Calculated properties

Within PET-OMAD-S (machine-learned potential), ZnCdS2 (P-4m2) is found to have a ΔE_mix vs. F-43m ZnS and F-43m CdS of 14.96 meV per atom.